Simulation summary

gas-phase OH⁺ formation via e⁻ + TaO2(OH) → TaO2 + OH⁺ + 2e⁻ was studied in ωB97M-V//ωB97X-D3(BJ) (remark: not checked against measurements), where its thermochemical threshold energy at 0 K equals 18.00 eV.
Within RPBE//rev-vdW-DF2, CHC on NiSi(111) with mixed Ni/Si termination (supercell area of 1.16 nm²) (remark: not checked against measurements; the surface itself rearranges; lies above a mixture of thinner and denser layers in rev-vdW-DF2) is found to have a mean formation energy per adsorbate (7.8 per nm², against CH4(g) and H2(g)) of 4.14 eV.
Within rev-vdW-DF2, SiHN(CH3)2_ads → SiN(CH3)2_ads + H_ads on silicon-terminated NiSi2(111) (remark: this method missed its lab check) is found to have an activation barrier from the adsorbed reactant of 0.49 eV.
A Ga atom (with a share of the trapped electrons; neighbours O at 1.99, 2.02, 2.13 and 2.26 Å; nearest metal Ga at 2.45 Å; 1.45 Å from the defect) at an O vacancy (charge 0; the missing O was bonded to 3 Ga; nearest metals Ga at 1.4 Å, Ga at 1.5 Å, Ga at 2.3 Å, Ga at 3.2 Å and Ga at 3.6 Å) in amorphous Ga2O3 was studied in HSE06 ΔSCF on r²SCAN geometries (remark: not checked against measurements; a learned potential made the glass), where its core-level Ga 2p binding-energy shift (relative to its element's mean in the defect-free film) equals -0.65 eV.
Within RPBE//rev-vdW-DF2, CH3NH_ads → CH2NH_ads + H_ads on aluminum-terminated theta-phase CuAl2(001) (remark: the barrier may be too low, as DFT didn't follow the whole path) is found to have an activation barrier from the adsorbed reactant of 1.35 eV.
Within r²SCAN+rVV10, a slab model of the monoclinic HfO2 (-111) surface (P21/c, free-standing, 4 cation layers) (clean slab) (remark: not checked against measurements) is found to have a surface energy (mean of both faces) of 1.5 J/m², an energy relative to the bulk monoclinic (P21/c) phase of 510.5 meV per cation and a magnitude of the difference between its faces' vacuum levels of 0.00 eV.
The reaction Si-O + HF → Si-F + H-O of one molecule with one Si-O bond in organosilicate glass (SiCOH) with CH3/Si = 2/3 (Si27C18O45H54 model) (one bond chosen for a low TS, 1.63 Å long, coordination 3 O + 1 C at the attacked Si and 2 Si at the leaving O, angle at that O 134°) was studied in PBE0-D3(BJ) on r²SCAN+rVV10 geometries (remark: the glass is a bond-switching model; the highest of 2 saddles), where its computed gap of the cell at Γ (at the transition state) equals 7.88 eV.
CH3C(C)O on the (321) surface of molybdenum was studied in r²SCAN+rVV10//rev-vdW-DF2 (remark: the same calculation in rev-vdW-DF2 missed its lab check), where its formation energy (against CH4(g), H2O(g) and H2(g)) equals 1.28 eV.
an added hydrogen atom in amorphous Ti35Al15N50 (single cell, lowest-energy site, Ti neighbors at 1.86, 1.89, 1.89 and 1.94 Å, no ZPE) was studied in DFT-r2SCAN (remark: not checked against measurements; a learned potential made the glass), where its solution energy at the most stable site (per atom, from H2 gas) equals -0.43 eV.
Within RPBE//rev-vdW-DF2, the elementary step COH* → OH* + C* on the Si-terminated (111) surface of C54-TiSi2 (remark: not checked against measurements; the surface itself rearranges) is found to have a reaction energy (each species adsorbed separately) of -1.45 eV.
Within optB88-vdW//rev-vdW-DF2, CHCHCCCHCHC on the (211) surface of iridium (remark: the same calculation in rev-vdW-DF2 missed its lab check) is found to have a formation energy (against CH4(g) and H2(g)) of 6.81 eV.
The reaction RuO4 → RuO3* + O* at a full inhibitor layer of benzotriazole (bound by benzotriazole → C6H4N3* + ½ H2; 4.7 per nm²), less one molecule per cell, on clean Cu(111) surface (surface cell area 1.48 nm², p = 10 Pa) was studied in transition-state theory on r²SCAN+rVV10 (remark: not checked against measurements; from a constrained structure, not a true saddle; its electronic state is in doubt; the adsorbed precursor is ionized, so this holds only at about one per cell; the inhibitors move aside, over an unknown barrier; the rate leaves out the wait in a deeper state, so may be far too fast; the top may be a constrained point on the way into the layer; with estimated vibrations), where its log10 of the prefactor of the reaction from the adsorbed state in s⁻¹ (250 °C) equals 12.1 and its log10 of the rate constant of the reaction from the adsorbed state in s⁻¹ (250 °C) equals 9.4.
gallium-doped tetragonal Hf0.5Zr0.5O2 (space group P42/nmc) with Ga on 6.25% of its cation sites and compensating vacancies on 1.56% of its O sites (coherent with the (001) plane of the polar phase at -3% biaxial strain, in its own most stable orientation, one SQS supercell (Hf15Zr15Ga2O63)) was studied in HSE06 on r²SCAN+rVV10 geometries (remark: not checked against measurements), where its highest filled level relative to the polar Pca21 film's (aligned at the anions) equals -0.14 eV and its lowest empty level relative to the polar Pca21 film's (aligned at the anions) equals 0.25 eV.
Within LAK on r²SCAN geometries, a Zn atom (bonded to 4 O; 3.01 Å from the defect) at interstitial H (charge -1; as H on metal; nearest metals Zn at 1.6 Å, In at 2.5 Å, Zn at 2.7 Å, Zn at 3.0 Å and In at 3.1 Å) in amorphous InGaZnO4 of low density (4.75 g/cm³) (remark: such values missed their lab check; a learned potential made the glass; usually not the lowest form at this charge; includes a lasting rearrangement of the glass) is found to have a quadrupole coupling C_Q of ⁶⁷Zn of 18.2 MHz.
Within r²SCAN+rVV10, anatase TiO2 co-doped with 1 Bi and 1 Ta on Ti sites per 8 formula units (lowest-energy configuration found, zero stress, space group P1, axes of the ideal anatase cell with a ≤ b) (remark: this method missed its lab check; the cell is polar, so this may be a frozen ferroelectric's response) is found to have a soft-mode frequency along a of 138 cm-1, a soft-mode frequency along b of 130 cm-1, a soft-mode frequency along c of 229 cm-1, a soft-mode share of the ionic permittivity along a of 0.14, a soft-mode share of the ionic permittivity along b of 0.12 and a soft-mode share of the ionic permittivity along c of 0.12.
A Cl atom (in Cl3Zr; bonded to Zr; one of 3 alike) of reacted ZrCl4 (split into Cl3Zr (on O) and Cl (on Si)) on dehydrated a-SiO2 surface carrying free OH groups (1.4 per nm²) alongside strained, exposed Si atoms (surface coverage 0.69 nm⁻²) was studied in HSE06 ΔSCF on r²SCAN+rVV10 geometries (remark: its lab check passed, but had no case like this; one small patch, and a learned potential made the glass; the surface is metastable, as it has a lower form; other products may be lower), where its core-level Cl 2p3/2 binding energy (from the vacuum level of the adsorbate-free surface, calibrated to one measured line) equals 205.26 eV.
Within r²SCAN molecular dynamics, the recoil ejection of Si from the surface of pristine Si0.5Ge0.5(100) in the p(2×2) asymmetric-dimer configuration (kick 25° from the outward normal at a random open azimuth to the Si atom, which has 3 Si-Ge bonds to the surface and lies 0.88 Å below the highest atom, 1.22 nm² cell at 0 K) (remark: not checked against measurements; from the kinematics of one elastic head-on hit from behind, so not a sputtering threshold) is found to have a minimum He ion energy to give the threshold recoil of 15.2 eV, a minimum Ne ion energy to give the threshold recoil of 6.82 eV, a minimum Ar ion energy to give the threshold recoil of 6.85 eV, a minimum Kr ion energy to give the threshold recoil of 8.83 eV, a minimum Xe ion energy to give the threshold recoil of 11.4 eV and a minimum electron energy to give the threshold recoil of 78.9 keV.
Within harmonic transition-state theory on optB88-vdW//rev-vdW-DF2, the reaction Ti(N(CH3)2)2Cl2* + Al(C2H5)2* → Ti(N(CH3)2)2Cl* + Al(C2H5)2Cl* on Al-terminated Al3Ti(110) (remark: the same calculation in rev-vdW-DF2 missed its lab check on barriers) is found to have a log10 of the forward rate constant in s⁻¹ (200 °C, per site at unit coverages) of 6.0, a log10 of the forward rate constant in s⁻¹ (300 °C, per site at unit coverages) of 7.1, a log10 of the forward rate constant in s⁻¹ (400 °C, per site at unit coverages) of 7.9 and a log10 of the backward rate constant in s⁻¹ (300 °C, per site at unit coverages) of 6.6.
the gas-phase dissociative electron attachment e⁻ + GaH2(NH3) → GaH(NH3)⁻ (as loosely held pieces) + H was studied in CCSD(T)//ωB97X-D3(BJ) (remark: not checked against measurements), where its thermochemical threshold energy at 0 K equals 2.04 eV.
Within DFT-r2SCAN, a Zn atom (neighbours O at 1.93, 1.99, 2.01, 2.15 and 2.17 Å; nearest metal Zn at 2.76 Å; 2.98 Å from the defect) at an O vacancy holding one H (charge 0; as H on metal; the missing O was bonded to 3 Ga; nearest metals Ga at 1.8 Å, Ga at 1.9 Å, Ga at 2.3 Å, Zn at 3.1 Å and Zn at 3.2 Å) in amorphous Ga-Zn mixed oxide with a molar Ga-to-Zn ratio of 1:1 (remark: not checked against measurements; a learned potential made the glass; the isotropic part lacks core polarization; this form is never the stable one in HSE06) is found to have an isotropic ⁶⁷Zn hyperfine coupling of 11.7 MHz, a principal ⁶⁷Zn hyperfine value (smallest in size) of 10.6 MHz, a principal ⁶⁷Zn hyperfine value (middle in size) of 10.7 MHz and a principal ⁶⁷Zn hyperfine value (largest in size) of 13.7 MHz.
Within ωB97M-V//r²SCAN+rVV10, the reaction La* + F* + iPrOH(g) → La(OiPr)* + HF(g) at a top La atom (originally bonded to 9 F) on (0001) facet of LaF3 (1.33 nm² supercell) (remark: not checked against measurements) is found to have a reaction energy of the ligand's uptake of 0.28 eV.
Within DFT-r2SCAN, an In atom (bonded to 6 O; 3.33 Å from the defect) at an O vacancy holding two H (charge 0; as two H on metals; the missing O was bonded to 2 In and 2 Zn; nearest metals Zn at 1.9 Å, In at 2.1 Å, In at 2.2 Å, Zn at 3.0 Å and Zn at 3.3 Å) in amorphous In-Zn oxide (In:Zn = 1:2) (remark: such values missed their lab check, which had only other elements; a learned potential made the glass) is found to have a quadrupole coupling C_Q of ¹¹⁵In of 251 MHz and a field-gradient asymmetry η of 0.43.
the gas-phase reaction NbBr4 → NbBr3 + Br was studied in PBE0-D3(BJ) (remark: not checked against measurements), where its reaction enthalpy at 298 K equals 340.1 kJ/mol and its reaction entropy at 298 K and 1 bar equals 146 J/(mol K).
Within r²SCAN+rVV10 with HSE06 band edges, Mo on In's site in In3AlAs4 (P-43m) (an ordered alloy) (remark: spin-orbit coupling matters here, and is left out; less sure for a partly filled d or f shell) is found to have a transition level above valence band (+1/0) of 0.96 eV and a transition level below conduction band (+1/0) of 0.08 eV.
Within transition-state theory on optB88-vdW//r²SCAN+rVV10, the reaction Ru(EtCp)2 → C14H17Ru* + H* (by C-H scission, on the surface's metal atoms; Ru(EtCp)2 = bis(ethylcyclopentadienyl)ruthenium) at a full inhibitor layer of N,N-dimethylaniline (bound by PhNMe2 → C8H10N* + ½ H2; 2.2 per nm²) on bare TiN(100) (1.78 nm² cell, gas at 10 Pa) (remark: not checked against measurements; a higher saddle may lie on the way; with estimated vibrations) is found to have a log10 of the reverse rate constant in s⁻¹ (250 °C) of 6.3 and a log10 of the reaction probability per collision (250 °C) of -25.6.
A Zn atom (bonded to 1 H at 1.68 Å and 3 O at 1.92 to 2.06 Å; bonded to the added H; 0.3 Å into the amorphous InGa3Zn2O8 from the interface) at an O vacancy with added 2 H (charge +2; 0.9 Å into the amorphous InGa3Zn2O8 from the interface) in a stack of amorphous Al2O3 film on amorphous InGa3Zn2O8 was studied in DFT-HSE06 (remark: one small model of the interface; includes a wider rearrangement of the stack), where its intrinsic-atomic-orbital (IAO) charge of Zn (ground state) equals 1.53 e.
a vacant O site near the interface of amorphous Al2O3 on bixbyite-phase In2O3(001) (1.9 Å into the amorphous Al2O3 from interface 2, at a site bonded to 3 Al, Fermi level at the VBM of bixbyite In2O3, against O2 molecules) was studied in DFT-r2SCAN (remark: one site in one model; a lower structure may be missing; not checked against measurements), where its formation energy (charge +2) equals -1.19 eV.
Within ωB97M-V//r²SCAN+rVV10, the reaction SiHCl(g) + H* → SiH2Cl* (insertion in a surface bond) at a surface Si atom on 4H-SiC(11-20):H (1.07 nm² supercell) (remark: not checked against measurements) is found to have an adsorption energy before reaction (negative if bound) of -0.67 eV and a reaction energy (from the separated reactants to the product) of -1.91 eV.
(cyclopentadienyl)tris(dimethylamido)hafnium adsorbed on a full inhibitor layer of methanesulfonic acid (bound by MeSO3H + NH2* → CH3SO3* + NH3; 3.4 per nm²) on amorphous Si3N4 with 4.3 NH2 and 4.3 NH per nm² (1.16 nm² cell) was studied in ωB97M-V//r²SCAN+rVV10 (remark: not checked against measurements; one patch of a glass that a learned potential made; the slab has a lower form), where its molecular adsorption energy (negative if bound) equals -0.92 eV.
B2 ScAu (cell and coordinates from the r²SCAN meta-GGA) was studied in HSE06 + Boltzmann transport with a constant relaxation time (remark: the same calculation in r2SCAN missed its lab check on Hall coefficients for a constant mean free path; the lattice has imaginary phonons at 295 K in one or more functionals), where its ordinary weak-field Hall coefficient at 295 K (negative if electron-like) equals 0.308 ×10⁻¹⁰ m³/C.
An O atom (bonded to 4 Al at 1.78 to 2.07 Å; 4.9 Å into the amorphous Al2O3 from the interface at the Ga face (0001) of Al0.25Ga0.75N) in a stack of Al2O3 on Al0.25Ga0.75N(0001) was studied in HSE06 ΔSCF (remark: atoms' shifts narrowly missed their lab check; one small model of the interface; the glass has partly ordered), where its core-level O 1s binding-energy shift (relative to the mean line inside the amorphous Al2O3) equals -0.10 eV.
Within harmonic transition-state theory on RPBE//rev-vdW-DF2, the reaction Ru(EtCp)2* + H* → Ru(EtCp)* + EtCpH* on Ru(0001) (EtCpH: 1-ethylcyclopentadiene) (remark: the path may rise further; only an estimate, as no saddle converged) is found to have a log10 of the forward rate constant in s⁻¹ (200 °C, per site at unit coverages) of -5.9, a log10 of the forward rate constant in s⁻¹ (300 °C, per site at unit coverages) of -2.7, a log10 of the forward rate constant in s⁻¹ (400 °C, per site at unit coverages) of -0.4 and a log10 of the backward rate constant in s⁻¹ (300 °C, per site at unit coverages) of -10.4.